Computed values

With r2SCAN, we obtain for LaNiRh (Imma, no. 74) a ħω_p (intraband, unscreened) of 3.44 eV, a minimum principal-axis bare plasma energy ħω_p,min of 3.05 eV, a lowest plasmon excitation energy of 10.69 eV, a negative of the ratio of the real to the imaginary part of the permittivity at 633 nm of 0.11, a solar-weighted absorptance of an optically thick sample of 41 % and a visible light transmittance of a 10 nm film of 22 %. Calculations on BiMg₅Sb₂ (Immm, no. 71) with r2SCAN+rVV10 yield a ħω_p (intraband, unscreened) of 3.03 eV, a minimum principal-axis bare plasma energy ħω_p,min of 2.65 eV, a lowest plasmon excitation energy of 13.59 eV, a solar-weighted absorptance of an optically thick sample of 53 %, a visible light transmittance of a 10 nm film of 28 % and a spectral width of the hyperbolic regime of 0.00 eV. With r2SCAN+rVV10, we obtain for La4P2SeBr (P2/m) a ħω_p (intraband, unscreened) of 3.33 eV, a minimum principal-axis bare plasma energy ħω_p,min of 2.53 eV, a lowest plasmon excitation energy of 1.84 eV, a width Δ(ħω) of the transparency band above the plasmon of 0.00 eV, a solar-weighted absorptance of an optically thick sample of 54 % and a visible light transmittance of a 10 nm film of 80 %. Calculations on Ga₄Zn (Fmmm, no. 69) with r2SCAN yield a ħω_p (intraband, unscreened) of 11.94 eV, a minimum principal-axis bare plasma energy ħω_p,min of 10.99 eV, a lowest plasmon excitation energy of 13.52 eV, a negative of the ratio of the real to the imaginary part of the permittivity at 633 nm of 3.3, a solar-weighted absorptance of an optically thick sample of 7 % and a visible light transmittance of a 10 nm film of 11 %. Calculations on LaMg₂Pt (Cmcm, no. 63) with r2SCAN yield a ħω_p (intraband, unscreened) of 3.29 eV, a minimum principal-axis bare plasma energy ħω_p,min of 2.23 eV, a lowest plasmon excitation energy of 11.22 eV, a negative of the ratio of the real to the imaginary part of the permittivity at 633 nm of 0.19, a solar-weighted absorptance of an optically thick sample of 41 % and a visible light transmittance of a 10 nm film of 25 %. With r2SCAN, we obtain for MnNbNi₆ (P4/mmm, no. 123) a ħω_p (intraband, unscreened) of 3.16 eV, a minimum principal-axis bare plasma energy ħω_p,min of 2.52 eV, a lowest plasmon excitation energy of 12.70 eV, a solar-weighted absorptance of an optically thick sample of 36 %, a visible light transmittance of a 10 nm film of 11 % and a spectral width of the hyperbolic regime of 0.00 eV. Calculations on CaGaIr (Pnma, no. 62) with r2SCAN yield a ħω_p (intraband, unscreened) of 3.90 eV, a minimum principal-axis bare plasma energy ħω_p,min of 3.16 eV, a lowest plasmon excitation energy of 14.02 eV, a solar-weighted absorptance of an optically thick sample of 42 %, a visible light transmittance of a 10 nm film of 21 % and a spectral width of the hyperbolic regime of 0.00 eV. Calculations on Ga₂Zn₅ (I4/mmm, no. 139) with r2SCAN yield a ħω_p (intraband, unscreened) of 10.15 eV, a minimum principal-axis bare plasma energy ħω_p,min of 9.04 eV, a lowest plasmon excitation energy of 12.91 eV, a negative of the ratio of the real to the imaginary part of the permittivity at 633 nm of 1.8, a solar-weighted absorptance of an optically thick sample of 10 % and a visible light transmittance of a 10 nm film of 10 %. Calculations on NiSrZn₁₁ (C2/m, no. 12) with r2SCAN yield a ħω_p (intraband, unscreened) of 5.32 eV, a minimum principal-axis bare plasma energy ħω_p,min of 4.72 eV, a lowest plasmon excitation energy of 11.93 eV, a negative of the ratio of the real to the imaginary part of the permittivity at 633 nm of 0.34, a solar-weighted absorptance of an optically thick sample of 27 % and a visible light transmittance of a 10 nm film of 16 %. Calculations on Ge₂Ni₆Sb (P6̄2m, no. 189) with r2SCAN yield a ħω_p (intraband, unscreened) of 4.08 eV, a minimum principal-axis bare plasma energy ħω_p,min of 3.95 eV, a lowest plasmon excitation energy of 19.92 eV, a negative of the ratio of the real to the imaginary part of the permittivity at 633 nm of 0.28, a solar-weighted absorptance of an optically thick sample of 43 % and a visible light transmittance of a 10 nm film of 32 %. With r2SCAN, we obtain for Sc5TaIr6 (Immm) a ħω_p (intraband, unscreened) of 4.62 eV, a minimum principal-axis bare plasma energy ħω_p,min of 2.37 eV, a lowest plasmon excitation energy of 13.38 eV, a negative of the ratio of the real to the imaginary part of the permittivity at 633 nm of 0.11, a solar-weighted absorptance of an optically thick sample of 42 % and a visible light transmittance of a 10 nm film of 29 %. With r2SCAN, we obtain for GaIr₄La₂P₃ (P4̄m2, no. 115) a ħω_p (intraband, unscreened) of 3.41 eV, a minimum principal-axis bare plasma energy ħω_p,min of 2.22 eV, a lowest plasmon excitation energy of 16.56 eV, a solar-weighted absorptance of an optically thick sample of 50 %, a visible light transmittance of a 10 nm film of 31 % and a spectral width of the hyperbolic regime of 0.00 eV.